Computed values

HSE run on m-HfO2, Ir_Hf, net spin 1 μB at charge 0 and 0 μB at charge -1 (remark: such barriers missed their lab check, and real ones can be far lower) finished: classical electron capture barrier at charge 0 from the configuration coordinate diagram = 1.40 eV, Eb (Marcus), electron capture, q = 0 = 1.46 eV
r²SCAN run on Si, Ge_Si–V_Si center, net spin 0 μB at charge 0 and 1 μB at charge -1, in a metastable form at charge -1 (remark: the spin is unsure; the carrier changes its orbital on the way; from an extrapolated curve; such barriers missed their lab check, and real ones can be far lower) finished: classical electron capture barrier at charge 0 from the configuration coordinate diagram = 0.02 eV
HSE run on α-quartz SiO2 in P3_221, Sn_Si, net spin 0 μB at charge 0 and 1 μB at charge -1 (remark: the same atoms are lower as another defect; one vibration describes it poorly; such barriers missed their lab check, and real ones can be far lower) finished: classical electron capture barrier at charge 0 from the configuration coordinate diagram = 0.00 eV, Eb (Marcus), electron capture, q = 0 = 0.01 eV
DD-r2SCAN run on GaN, W_i, net spin 1 μB at charge +3 and 2 μB at charge +2, in a metastable form at charge +2 (remark: from an extrapolated curve; such barriers missed their lab check, and real ones can be far lower) finished: classical electron capture barrier at charge +3 from the configuration coordinate diagram = 0.43 eV, classical hole capture barrier at charge +2 from the configuration coordinate diagram = 0.88 eV
r²SCAN run on β-Si3N4 in P6_3/m, N_Si, net spin 0 μB at charge +1 and 1 μB at charge 0 (remark: the carrier changes its orbital on the way; such barriers missed their lab check, and real ones can be far lower) finished: classical hole capture barrier at charge 0 from the configuration coordinate diagram = 0.03 eV
HISS run on 4H-SiC in P63mc, B on Si's site next to a vacancy of C, on the hexagonal site of C and the quasi-cubic site of Si, net spin 1 μB at charge 0 and 0 μB at charge -1 (remark: such barriers missed their lab check, and real ones can be far lower) finished: classical electron capture barrier at charge 0 from the configuration coordinate diagram = 0.03 eV, Eb (Marcus), electron capture, q = 0 = 0.00 eV